Computed values

* SiBr2* → SiBr* + Br* on the Si-terminated Mo5Si3(110) surface: r2SCAN+rVV10//rev-vdW-DF2 (remark: the same calculation in rev-vdW-DF2 missed its lab check) activation barrier relative to the adsorbed reactant 0.65 eV, TS energy vs. gas-phase reactant -2.31 eV
* SiHN(CH3)2* → N(CH3)2* + SiH* on the Ni/Si-terminated NiSi(010) surface (b < a < c): optB88-vdW//rev-vdW-DF2 (remark: the same calculation in rev-vdW-DF2 missed its lab check) activation barrier relative to the adsorbed reactant 0.31 eV
* SiHF3(a) → SiHF2(a) + F(a) on Ti5Si3(0001)-Si/Ti: optB88-vdW//rev-vdW-DF2 (remark: the same calculation in rev-vdW-DF2 missed its lab check; the program warned about an electronic state; the barrier may be too low, as DFT didn't follow the whole path; it probably has a faster way to split) activation barrier relative to the adsorbed reactant 0.20 eV, TS energy vs. gas-phase reactant -1.65 eV
* the reaction Al(CH3CH(CH2)CH3)2I* → Al(CH3CH(CH2)CH3)I* + CH3CH(CH2)CH3* on Al/Cu-terminated θ-CuAl2(101): rev-vdW-DF2 (remark: this method missed its lab check) activation barrier relative to the adsorbed reactant 0.22 eV, TS energy vs. gas-phase reactant -1.27 eV
* SiCl4* → SiCl3* + Cl* on CsCl-type RuSi(110), Ru/Si termination, 3.1 PF3 per nm² precoverage, supercell area of 0.97 nm²: RPBE//rev-vdW-DF2 (remark: DFT didn't follow the whole path; the reactant is unbound in this method, so this means little) activation barrier relative to the adsorbed reactant 2.08 eV
* the reaction Ti(HN(CH3)2)(N(CH3)2)2Cp(NH)* → Ti(N(CH3)2)2Cp(NH)* + HN(CH3)2* on N/Ti-terminated TiN(100): rev-vdW-DF2 (remark: this method missed its lab check; only an estimate, as no saddle converged) activation barrier relative to the adsorbed reactant 0.21 eV
* reaction Al(CH3)2Cl* → Al(CH3)Cl* + CH3* on Al-terminated γ-TiAl(110) precovered with 4.4 N(CH3)2 per nm², supercell area of 1.37 nm²: r2SCAN+rVV10//rev-vdW-DF2 (remark: the same calculation in rev-vdW-DF2 missed its lab check on clean surfaces' barriers; the slab's lower magnetic state isn't used) activation barrier relative to the adsorbed reactant 0.82 eV, TS energy vs. gas-phase reactant 0.25 eV
* reaction Ir(hfac)(CO)2* → Ir(CF3C(O)CC(CF3)O)(CO)2* + H* on Ir(211) precovered with 5.5 H per nm², 1.82 nm² cell, hfac: hexafluoroacetylacetonate: rev-vdW-DF2 (remark: this method missed its lab check on clean surfaces' barriers) activation barrier relative to the adsorbed reactant 1.32 eV, TS energy vs. gas-phase reactant -1.58 eV, change in apparent activation energy relative to the clean surface, both measured from the gas phase 1.05 eV
* reaction Mo((CH3)3CN)2(N(CH3)2)2* → Mo((CH3)3CN)2(N(CH3)2)* + N(CH3)2* on Si-terminated tetragonal MoSi2(112) precovered with 4.8 H per nm², supercell area of 1.65 nm²: r2SCAN+rVV10//rev-vdW-DF2 (remark: the same calculation in rev-vdW-DF2 missed its lab check on clean surfaces' barriers) activation barrier relative to the adsorbed reactant 0.32 eV, TS energy vs. gas-phase reactant -2.93 eV, change in apparent activation energy relative to the clean surface, both measured from the gas phase 0.18 eV
* reaction Al(iPr-amd)(CH3)* → Al(iPr-amd)* + CH3* on Al/Cu-terminated η2-CuAl(001) (axes b < c < a), iPr-amd: N,N'-diisopropylacetamidinate: RPBE//rev-vdW-DF2 (remark: the barrier may be far too high, as the path may not begin at the reactant's lowest pose) activation barrier relative to the adsorbed reactant 0.19 eV
* the reaction N2H4* → NH2NH* + H* on Ru(0001) precovered with 5.9 O per nm², 1.02 nm² cell: optB88-vdW//rev-vdW-DF2 (remark: the same calculation in rev-vdW-DF2 missed its lab check on clean surfaces' barriers) activation barrier relative to the adsorbed reactant 1.13 eV, reverse Ea relative to isolated adsorbed products 1.29 eV, change in apparent activation energy relative to the clean surface, both measured from the gas phase 0.09 eV
* reaction Hf(N(CH3)2)2Cp(NH)* → Hf(N(CH3)2)Cp(NH)* + N(CH3)2* on Hf/N-terminated HfN(100): optB88-vdW//rev-vdW-DF2 (remark: the same calculation in rev-vdW-DF2 missed its lab check) activation barrier relative to the adsorbed reactant 0.48 eV
* reaction Rh(C2H4)2(acac)* → Rh(C2H4)(acac)* + C2H4* on Rh(111) precovered with 11.4 Al per nm², 1.57 nm² cell, acac: acetylacetonate: RPBE//rev-vdW-DF2 (remark: the surface itself rearranges; it may split as it lands; the layer has a lower arrangement that the search missed; the barrier may be far too high, as the path may not begin at the reactant's lowest pose; the search may have missed a lower arrangement of the layer) activation barrier relative to the adsorbed reactant 0.99 eV
* reaction Al(N(CH3)2)2(Cp)* → Al(N(CH3)2)2* + (Cp)* on Al-terminated D023-ZrAl3(110): RPBE//rev-vdW-DF2 activation barrier relative to the adsorbed reactant 0.42 eV, TS energy vs. gas-phase reactant -0.68 eV
* reaction Pt(CH3)2(CO)2* → Pt(CH3)2(CO)* + CO* on Si-terminated PtSi(011) (axes b < a < c) precovered with 5.7 Cl per nm², supercell area of 1.58 nm²: RPBE//rev-vdW-DF2 (remark: the surface itself rearranges; the reactant is unbound in this method, so this means little) activation barrier relative to the adsorbed reactant 1.68 eV
* reaction Ti(N(CH3)2)4* → Ti(CH3NCH2)(N(CH3)2)3* + H* on Si-terminated C54-TiSi2(111) precovered with 13.2 H per nm², supercell area of 1.82 nm²: optB88-vdW//rev-vdW-DF2 (remark: the same calculation in rev-vdW-DF2 missed its lab check on clean surfaces' barriers; the surface itself rearranges; the layer rearranges into a lower form than its reference; the layer has a lower arrangement that the search missed; counts from the reactant's rearranged layer; the search may have missed a lower arrangement of the layer; may include a further rebuilding of the surface) activation barrier relative to the adsorbed reactant 1.52 eV
* reaction Al(N(CH3)2)(iPr-amd)* → Al(N(CH3)2)* + iPr-amd* on Al-terminated NiAl(100), iPr-amd: N,N'-diisopropylacetamidinate: r2SCAN+rVV10//rev-vdW-DF2 (remark: the same calculation in rev-vdW-DF2 missed its lab check) activation barrier relative to the adsorbed reactant 0.66 eV
* dissociation of adsorbed Si3H8 into adsorbed SiH3SiHSiH3 and adsorbed H on the Si-terminated (011) surface of IrSi (b < a < c setting) precovered with 7.6 Si per nm², supercell area of 1.57 nm²: RPBE//rev-vdW-DF2 (remark: the reactant is unbound in this method, so this means little) activation barrier relative to the adsorbed reactant 0.21 eV
* the reaction Ni(CH2CHCH2)2* → Ni(CH2CHCH2)(CH2CCH2)* + H* on Ni-terminated δ-Ni2Si(100) (axes b < a < c) precovered with 7.6 H per nm², 1.05 nm² cell: r2SCAN+rVV10//rev-vdW-DF2 (remark: the same calculation in rev-vdW-DF2 missed its lab check on clean surfaces' barriers; the layer rearranges into a higher form than its reference, and a lower one may exist; the barrier may be too low, as DFT didn't follow the whole path) activation barrier relative to the adsorbed reactant 0.92 eV, TS energy vs. gas-phase reactant -1.68 eV
* elementary step *AlH(Me-amd) → *AlH + *Me-amd on Co(0001), Me-amd: N,N'-dimethylacetamidinate: RPBE//rev-vdW-DF2 activation barrier relative to the adsorbed reactant 2.10 eV
* CH2CCH* → CH2CC* + H* on the Al-terminated Ni2Al3(10-11) surface: RPBE//rev-vdW-DF2 activation barrier relative to the adsorbed reactant 1.62 eV
* reaction Si2H6* → 2 SiH3* on Co/Si-terminated CoSi(100) precovered with 2.6 acac per nm², 1.56 nm² cell, acac: acetylacetonate: r2SCAN+rVV10//rev-vdW-DF2 (remark: the same calculation in rev-vdW-DF2 missed its lab check on clean surfaces' barriers; the surface itself rearranges; the layer rearranges into a higher form than its reference, and a lower one may exist; it may split as it lands; the barrier may be too high, as the path starts above the reactants' lowest state; the slab's lower magnetic state isn't used) activation barrier relative to the adsorbed reactant 1.24 eV
* reaction CoCp(CO)2* → Co(CO)2* + (Cp)* on Si-terminated CoSi2(111) precovered with 6.1 I per nm², supercell area of 1.49 nm²: optB88-vdW//rev-vdW-DF2 (remark: the same calculation in rev-vdW-DF2 missed its lab check on clean surfaces' barriers; the layer rearranges into a higher form than its reference, and a lower one may exist; the search may have missed a lower arrangement of the layer; a lower path may have been missed; only an estimate, as no saddle converged; DFT didn't follow the whole path) activation barrier relative to the adsorbed reactant 2.37 eV, TS energy vs. gas-phase reactant 1.69 eV
* the reaction Mo(CH2CHCHCH2)3* → Mo(CH2CHCHCH2)2* + CH2CHCHCH2* on Mo(110) precovered with 11.4 O per nm², 1.75 nm² cell: r2SCAN+rVV10//rev-vdW-DF2 (remark: the same calculation in rev-vdW-DF2 missed its lab check on clean surfaces' barriers; the layer has a lower arrangement that the search missed; the barrier may be far too high, as the path may not begin at the reactant's lowest pose; the layer rearranges into a higher form than its reference, and a lower one may exist; only an estimate, as no saddle converged) activation barrier relative to the adsorbed reactant 1.98 eV
* CH2CH(CH2)O* → CH2CHCH2* + O* on Pt(111): rev-vdW-DF2 (remark: this method missed its lab check) activation barrier relative to the adsorbed reactant 1.12 eV
* the reaction Mo(PF3)4* → Mo(PF3)3* + PF3* on Mo/N-terminated β-Mo2N(001): RPBE//rev-vdW-DF2 activation barrier relative to the adsorbed reactant 0.28 eV
* scission of surface-bound CH3C into surface-bound CH3 and a carbon adatom on the Al/Ru termination of RuAl(110): rev-vdW-DF2 (remark: this method missed its lab check) activation barrier relative to the adsorbed reactant 1.67 eV
* reaction Cu(P(CH3)3)(Cp)* → Cu(Cp)* + P(CH3)3* on Cu(111): RPBE//rev-vdW-DF2 (remark: the reactant is unbound in this method, so this means little) activation barrier relative to the adsorbed reactant 0.52 eV
* SiH2I2* dissociation into SiHI2* and H* on the Si-terminated (112) surface of tetragonal WSi2 with 12.9 preadsorbed O atoms per nm², supercell area of 1.24 nm²: RPBE//rev-vdW-DF2 (remark: the surface itself rearranges; it may split as it lands; may include a further rebuilding of the surface; the reactant is unbound in this method, so this means little) activation barrier relative to the adsorbed reactant 1.35 eV